[MACE-MPA-0 (machine-learned potential)] ordered Ta0.6Nb0.4C (Immm): formation energy = -0.60 eV/atom
[HSE06 hybrid DFT] Pt4Mg5Ga intermetallic (C2/m): calculated VBM–CBM gap = 0.00 eV
[HSE06 hybrid DFT] CaPd2Sn intermetallic (P63/mmc), Ge_Sn, 1 in 8: D(E) averaged from about 0.4 eV below to about 0.4 eV above EF = 0.397 states/eV per atom
[r2SCAN meta-GGA] SrY2Al9 (R-3m), Ba substituting for Sr, 1 in 4: lattice parameter along the a axis = 5.664 Å, lattice constant c = 26.37 Å, average distance from the dopant site to its 20 nearest neighbors = 3.542 Å, lattice volume change on a per-atom basis = 0.594 %
[r2SCAN meta-GGA] AlTaO4 (aluminum tantalate) (P2/c): B0 = 233 GPa
[WC] Ag4Zn (C2/m), Cd substituting for Ag, 1 in 24: D(E) averaged from about 0.4 eV below to about 0.4 eV above EF = 0.271 states/eV per atom
[HSEsol] cesium nickel hydride Cs2NiH4 (I4/mmm), (100) surface plane, 6.1 Å film: EA = 1.08 eV
[MACE-MPA-0 (machine-learned potential)] Ta2NbW3 intermetallic (Cmmm): atomic volume = 17.1 A^3/atom
[MN12-SX] bismuth arsenide BiAs3 (R-3m): D(E) averaged from about 0.4 eV below to about 0.4 eV above EF = 0.121 states/eV per atom
[r2SCAN meta-GGA] ordered Ge1.5Si1.5N4 (P3), Al_Ge (site 1 of 2), 1 in 6: net magnetic moment of the simulation cell (spin only) = 1 Bohr magnetons, maximum local spin moment = 0.309 Bohr magnetons
[r2SCAN+D3(BJ)] palladium cobalt tantalum selenide PdCo2Ta4Se12 (C2/m), 2D sheet, 2 layers: cleaving energy = 0.45 J/m2
[r2SCAN meta-GGA] RhBaTeO6 (P312): magnetization M = 0.11 μB per atom
[HSE06 hybrid DFT] Zr2PdZn2 intermetallic (P4/mbm), Zr_Zn^0, 30-atom cell: D(E) averaged from about 0.4 eV below to about 0.4 eV above EF = 0.503 states/eV per atom
[PET-MAD-S 1.6 (machine-learned potential)] SnZnCu2SeSTe2 (Cm): atomic volume = 24.9 A^3/atom
[r2SCAN meta-GGA] MgZrRhZn intermetallic (F-43m), Cd_Mg, 1 in 8: lattice parameter along the a axis = 6.462 Å, average distance from the dopant site to its 8 nearest neighbors = 2.840 Å, lattice volume change on a per-atom basis = 0.266 %
[HSE06 hybrid DFT] ordered MnAs0.5Sb0.5 (P-6m2): magnetization M = 1.99 μB per atom